Computed values

Q: What does ωB97X-D3(BJ) give for the gas-phase ligand exchange Al(N(CH3)2)3 + BH3 → AlH(N(CH3)2)2 + BH2N(CH3)2?
A: The Al-H distance (new bond, first product) is 1.58 angstrom, the Mayer's bond order for the new aluminum-hydrogen bond in the first-listed product is 0.98, the q_Al (Hirshfeld, product 1) is 0.53 e, the B-N bond length in the second product (bond formed by the reaction) is 1.39 angstrom, the Mayer bond order of the new B-N bond in the second product is 1.45 and the charge on the boron centre in the second product by Hirshfeld partitioning is 0.10 e.

Task: estimate the PBEsol ΔSCF on r²SCAN+rVV10 geometries result for a surface Co atom (bonded to 9 Co, and to 2 C of the adsorbate; 0.1 Å above the adsorbate-free surface's top heavy atom; one of 2 alike) beside reacted MgCp2 (split into C5H5Mg (on Co) and C5H5 (on Co)) on bare Co(0001) (coverage 1.19 per nm²) (remark: its lab check passed, but had no case like this; its calibration, in a metal, may not carry over; other products may be lower; about the mean of a spin-split line).
Answer: Co 2p3/2 BE (vs. E_F, one-point calibration to experiment) 778.20 eV

Task: estimate the r²SCAN+rVV10 result for cleavage along the (0001) plane of WSe2 (P63/mmc) (polytype: 2H, plane spacing at the cut: 3.25 Å, termination: Se on each face) (remark: on a k-mesh that may miss the band edges).
Answer: calculated band gap at a rigid opening of 1.05 Å 1.21 eV, calculated band gap at a rigid opening of 1.4 Å 1.22 eV, calculated band gap at a rigid opening of 1.9 Å 1.23 eV, calculated band gap at a rigid opening of 2.6 Å 1.24 eV and calculated band gap at a rigid opening of 3.6 Å 1.25 eV

Q: What does r²SCAN+rVV10 give for wurtzite AlN with Y on 33.3% of the cation sites ((0001) film at -2% biaxial strain, one quasi-random Al32Y16N48 cell) (remark: not checked against measurements)?
A: The open-circuit longitudinal sound velocity along the c axis is 8.22 km s⁻¹.

Q: What does ωB97M-V//PBE0-D3(BJ) give for the gas-phase reaction WOF4(OMe2) → WOF4 + Me2O (remark: this method missed its lab check)?
A: The bond dissociation enthalpy at 298 K is 88.7 kJ/mol, the Gibbs free energy change of the reaction at 298 K and 1 bar is 43 kJ/mol, the Gibbs free energy change of the reaction at 500 K and 1 bar is 12 kJ/mol and the Gibbs free energy change of the reaction at 700 K and 1 bar is -19 kJ/mol.

Q: What does RPBE + defect scattering theory give for Pt on Si's site in VSi2 (P6222) (remark: not checked against measurements; only the initial slope, as a whole at.% may add far less)?
A: The orientationally averaged specific residual resistivity (dilute limit) is 65.2 μΩ cm per at.%.

Task: estimate the transition-state theory on optB88-vdW//r²SCAN+rVV10 result for bis(cyclopentadienyl)dihydridomolybdenum adsorbed on a full inhibitor layer of bis(dimethylamino)dimethylsilane (bound by SiMe2(NMe2)2 → SiC6H17N2* + ½ H2; 2.0 per nm²) on clean Mo(110) surface (1.54 nm² periodic slab model) (remark: not checked against measurements; with estimated vibrations).
Answer: Arrhenius E_a for molecular desorption at 250 °C 0.73 eV, log10 of the molecular desorption rate constant in s⁻¹ at 150 °C 8.3, log10 of the molecular desorption rate constant in s⁻¹ at 250 °C 10.0 and log10 of the molecular desorption rate constant in s⁻¹ at 350 °C 11.1

Q: What does transition-state theory on HSE06-D3(BJ)//r²SCAN+rVV10 give for the reaction Si-H* + Ru(EtCp)2 → Si-Ru(EtCp)* + EtCpH (Ru(EtCp)2 = bis(ethylcyclopentadienyl)ruthenium) at a full inhibitor layer of (dimethylamino)trimethylsilane (bound by SiMe3(NMe2) + H* → SiC3H9* + C2H7N; 3.4 per nm²), less one molecule per cell, on dimerized Si(100)-(2×1) slab bearing one OH per dimer along one side of the row and one H per dimer along the other (1.18 nm² slab cell, gas phase at 10 Pa) (remark: not checked against measurements; with estimated vibrations)?
A: The k_B T² d ln k/dT for the reaction from the adsorbed state at 250 °C is 3.62 eV, the lg(k/s⁻¹) for the reaction starting from the adsorbed state, 250 °C is -23.8, the decadic logarithm of the reverse reaction rate constant, k in s⁻¹, at 250 °C is 2.2 and the log10 of the reactive uptake coefficient at 250 °C is -33.4.

Q: What does optB88-vdW//r²SCAN+rVV10 give for the reaction N-H* + MoCl5 → N-MoCl4* + HCl on TiN(111) fully covered by NH groups sitting where the next N atoms would be (0.93 nm² periodic slab model) (remark: not checked against measurements)?
A: The ΔE_r for forming the adsorbed products from the non-interacting reactants is -0.66 eV, the net reaction energy with reactants and products at infinite separation is -0.35 eV, the ΔE, separated reactants → separated products, annealed surface is -2.00 eV and the gaseous product desorption energy is 0.31 eV.

Task: estimate the DFT (r2SCAN) result for a Zn atom (bonded to 4 O; 2.78 Å from the defect) at interstitial H (charge -1; as a hydroxyl; nearest metals Ga at 2.3 Å, In at 2.4 Å, Zn at 2.7 Å, In at 2.7 Å and Zn at 2.8 Å) in amorphous oxide with a metal composition of In:Ga:Zn = 2:1:2 (remark: not checked against measurements; a learned potential made the glass; it may ionize in a larger cell; metals trap two of the electrons, and in HSE06 such forms are almost never as stable as charge +1; without the cell's charged background, about 0.2 eV higher per unit of positive charge; with the core hole its sign may differ).
Answer: initial-state Zn 1s binding energy relative to the average for zinc in the defect-free film -0.36 eV and Zn 1s binding energy shift in the initial-state approximation, relative to the same atom without the defect -0.03 eV

Q: What does RPBE on r²SCAN+rVV10 geometries give for one Zr atom on free-standing monolayer h-BN with a single B vacancy whose 3 rim atoms are replaced by O (remark: the same calculation in r2SCAN+rVV10 missed its lab check)?
A: The binding energy at the most stable site, relative to the free atom (positive = bound) is 1.61 eV and the lowest-energy-site energy with respect to an adatom on the pristine monolayer is -1.15 eV.

Q: What does HSE06 on r²SCAN+rVV10 geometries give for perovskite-phase BaTiO3 with Mg occupying 1 of the Ba sites in 8 formula units (unstressed P4mm structure) (remark: not checked against measurements)?
A: The calculated band gap is 3.32 eV.